Computed values

At the LDA level, HgZnSe2 (mercury zinc selenide) in Pmc2_1, no. 26 (remark: doubtful: it includes the strain energy of another functional's geometry) shows a formation energy of -0.4 eV/atom.
At the revTPSS level, intermetallic Na6CdSn2 in C2/m, no. 12 (remark: doubtful: it includes the strain energy of another functional's geometry) shows a formation energy of -0.2 eV/atom.
At the MACE-MPA-0 (machine-learned potential) level, HfTiAu2Cu2In2 in I-4, no. 82 shows a formation energy of -0.1 eV/atom.
At the PBEsol level, Ga5SeS4 in Immm, no. 71 shows a formation energy of -0.4 eV/atom.
At the r2SCAN level, intermetallic Ir2Rh4Al3Cd3 in Pmmm, no. 47 shows a formation energy of -0.6 eV/atom.
According to PET-OMat-S (machine-learned potential), intermetallic TiCu7 in Fm-3m, no. 225 has a formation energy of 0.1 eV/atom.
According to WC, Pb2SnTi3O9 in Cmmm (remark: doubtful: it includes the strain energy of another functional's geometry) has a formation energy of -2.3 eV/atom.
At the PET-OMat-S (machine-learned potential) level, Nb2RuAg3 in P63/mmc shows a formation energy of 0.5 eV/atom.
According to SevenNet-0 (machine-learned potential), intermetallic Sr8Ir4CoCu3 in R3m, no. 160 has a formation energy of -0.2 eV/atom.
At the LAK level, TaMoN2 (tantalum molybdenum nitride) in P-3m1, no. 164 (remark: doubtful: it includes the strain energy of another functional's geometry) shows a formation energy of -0.6 eV/atom.
At the MS2 level, MgAu2SiS2TeSe in Cc (remark: doubtful: it includes the strain energy of another functional's geometry) shows a formation energy of -0.2 eV/atom.
According to MACE-MPA-0 (machine-learned potential), LaRhH6 (lanthanum rhodium hydride) in R-3m, no. 166 has a formation energy of -0.5 eV/atom.
According to rev-vdW-DF2, Ag9Li in Pmmm (remark: doubtful: it includes the strain energy of another functional's geometry) has a formation energy of 0.0 eV/atom.
According to optB88-vdW, Rb2Li2ZrS4 (rubidium lithium zirconium sulfide) in C2, no. 5 (remark: doubtful: it includes the strain energy of another functional's geometry) has a formation energy of -1.6 eV/atom.
According to vdW-DF2, C26H10N4Te4 in P-1, no. 2 (remark: doubtful: it includes the strain energy of another functional's geometry) has a formation energy of 0.1 eV/atom.
According to HSE06, Na2TlSbO4 in I-42m, no. 121 has a formation energy of -1.4 eV/atom.